Calculated properties

With r²SCAN, we obtain for a chlorine dopant on a sulfur site (Cl_S) (site 1 of 5) in Cd4Hg2S5Se (Cm, #8) (1 in 15) (remark: doubtful: it includes the strain energy of another functional's geometry) a substitution energy E_sub of 0.2 eV. With PET-OMat-S (machine-learned potential), we obtain for FeCoPd2 (Pmmm, #47) a bulk elastic modulus of 150 GPa. Calculations on InScGa2Al2N6 (Cm, #8) with r²SCAN (remark: doubtful: it includes the strain energy of another functional's geometry) yield an E_mix (ref. InGa3Al2N6 and InSc3Al2N6, both Cm) of 12.18 meV/atom. With LDA, we obtain for hexagonal NiSe (P63/mmc) an electronic density of states near the Fermi level (within about 0.4 eV) of 0.648 states/eV per atom. With PBE, we obtain for a lead dopant on a scandium site (Pb_Sc) (site 1 of 2) in ordered ScGa0.5Al0.5O3 (R3, #146) (1 in 8) a total magnetic moment per cell of 1 Bohr magnetons and a maximum local spin moment of 0.220 Bohr magnetons. With r²SCAN+D3(BJ), we obtain for the ordered AlP0.5As0.25Sb0.25(11-20) surface (R3m, #160) (8.1 Å film) an electron affinity χ of 4.2 eV. With PBEsol, we obtain for a zinc dopant on an aluminum site (Zn_Al) (next to 6 Al and 6 Ti) in r-TiAl2 (1 in 16) (remark: doubtful: it includes the strain energy of another functional's geometry) a substitution energy E_sub of 0.2 eV. With LDA, we obtain for the (100) surface of Cd2HgTe3 (I-4m2) (4.7 Å film) an electron affinity χ of 3.9 eV. Calculations on MgHg2ZnS4 (P3m1) with PBEsol yield a cell volume per atom of 23 A^3/atom. Calculations on the Sc2InN3(110) surface (I4/mmm, #139) (4.6 Å film) with PBE yield a mean nearest-neighbour (NN) spacing of 2.173 Å, a geometric slab thickness excluding atomic radii of 2.401 Å and a min. internuclear distance of 2.117 Å. With r²SCAN+SOC, we obtain for a tantalum dopant on a niobium site (Ta_Nb) in sulvanite copper niobium sulfide (1 in 4) a substitution energy E_sub of 0.0 eV. Calculations on the MoPt2-type VNi2(100) surface (6.2 Å film) with r²SCAN yield an electronic density of states near the Fermi level (within about 0.2 eV) of 1.103 states/eV per atom. With PBE, we obtain for Sb substituting for Si in LaRu3Si2 (P6/mmm) (25% Sb) (remark: doubtful: the average over energy may be far from the value at the Fermi level itself, and can even change the other way) an electronic density of states near the Fermi level (within about 0.4 eV) of 0.828 states/eV per atom. Calculations on LiAgCl2 (R3m) with vdW-DF-cx yield a cell volume per atom of 24 A^3/atom. With r²SCAN, we obtain for a neutral missing cesium atom (v_Cs) (8-fold site) in Cs3NbO8 (I-42m, #121) (48-atom cell) an average displacement of first-nearest-neighbor atoms away from the defect site of 0.080 Å and a displacement d_max of the most displaced host atom of 0.152 Å. Calculations on a neutral missing hafnium atom (v_Hf) (next to 4 S, 1 Se and 4 Si) in ordered Hf0.75Zr0.25SiSe0.5S0.5 (Cm, #8) (48-atom cell, from the pure elements) with PBEsol (remark: doubtful) yield a defect formation enthalpy ΔHf of 5.0 eV.